| compound | space group | case | theory | remark | result |
|---|---|---|---|---|---|
| AuBr | P42/ncm | sheet, 1 layer | HSE06@PBE | - | calculated Eg (direct) 2.923 eV |
| trigonal HfPtSe4 | P-3m1 | point defect Sb(Se) (next to 3 Pt), 25% Sb | LDA+SOC | - | density of states within about 0.4 eV of the Fermi energy 0.443 states/eV per atom |
| BaSrF2Cl2 | Imma | (110) surface, 6.5 Å film | HSE06@PBE | - | ionization potential 7.53 eV |
| orthorhombic HfZrSi2S2 | Imma | - | PET-OMat-S+D3(BJ) (machine-learned potential) | - | bulk modulus B 134 GPa |
| WTaSe2Te2 | P3m1 | Cl substituting for Se (next to 3 W), 1 in 8 | r²SCAN | - | density of states within about 0.4 eV of the Fermi energy 0.464 states/eV per atom |
| hexagonal ZrWC2(11-20) | P-6m2 | 4.6 Å film | MACE-MPA-0 (machine-learned potential) | - | surface energy 2.86 J/m2 |
| monoclinic CoNiGeSi(010) | P2_1/m | 9.8 Å film | LDA | doubtful: it includes the strain energy of another functional's geometry | surface energy 2.17 J/m2 |
| YCo2B2 | I4/mmm | (101) surface, 10.0 Å film | r²SCAN | doubtful: it includes the strain energy of another functional's geometry | surface energy 2.64 J/m2 |
| tetragonal Sr-122(101) | I4/mmm | 3.8 Å film | PBE | - | net magnetization 0.80 Bohr magnetons per atom |
| rhombohedral CdHgSeTe | R3m | - | PET-OMat-S (machine-learned potential) | - | V/N 33.5 Å3/atom |
| rhombohedral Mg2TiGeO6 | R3 | - | PBE | - | directionally averaged hole effective mass (harmonic mean) 1.704 m₀; ΔE_mix vs. R-3 MgGeO3 and R-3 MgTiO3 23.26 meV per atom |
| CaCl2-type vanadium dioxide | - | - | PBE | - | density of states within about 0.4 eV of the Fermi energy 0.545 states/eV per atom; spin polarization near EF 85.42 %; maximum spin magnetic moment on a single atom 1.051 μ_B |
| delta′-niobium mononitride(11-20) | P6_3/mmc | 4.5 Å film | PBE | - | surface energy 2.46 J/m2 |
| monoclinic In4Al3P5As2 | Cm | point defect V(As)^{0} (next to 3 Al and 1 In), 42-atom cell | PBEsol | doubtful | total spin moment ms of the cell 0.262 μ_B; maximum spin magnetic moment on a single atom 0.018 μ_B |
| w-indium(III) nitride(11-20) | - | 9.0 Å film | r2SCAN+D3(BJ) | doubtful: it includes the strain energy of another functional's geometry | surface energy 1.66 J/m2 |
| tetragonal ZnCdTe2(110) | I-42d | 6.7 Å film | PBEsol | - | average nearest-neighbour interatomic distance 2.635 Å; height difference between the highest and lowest nuclei in the film 5.013 Å; smallest interatomic separation 2.572 Å |
| Sc2TiSiO7 | Cm | neutral Sc vacancy, 33-atom cell | r²SCAN | - | total spin moment ms of the cell 3 μ_B; maximum spin magnetic moment on a single atom 0.471 μ_B |
| monoclinic MnCoSb4 | P2/m | - | SevenNet-l3i5 (machine-learned potential) | - | V/N 21.7 Å3/atom |
| hexagonal CsVBr3 | P6_3/mmc | - | HSE06 | not the ground state | net magnetization 0.60 Bohr magnetons per atom |
| monoclinic TiW4(100) | C2/m | 12.8 Å film | EAM (force field) | - | surface energy 3.16 J/m2 |
| trigonal W4S3Se3Te2 | P3m1 | - | r2SCAN+D3(BJ) | - | calculated largest spacing between adjacent energy levels near the Fermi level 0.480 eV; calculated energy of the lowest unoccupied state relative to the highest occupied state 0.480 eV |
| SnSi7 | P-43m | Ga substituting for Si (next to 3 Si and 1 Sn), 1 in 28 | PBE | doubtful | substitutional energy 0.29 eV |
| trigonal MgZnTe2(11-20) | P3m1 | 4.5 Å film | PBE | - | calculated Eg (direct) 2.751 eV |
| trigonal Mg4AsBr3Cl2 | P31m | point defect Te(Br), 1 in 9 | LAK | - | total spin moment ms of the cell 1 μ_B; maximum spin magnetic moment on a single atom 0.477 μ_B |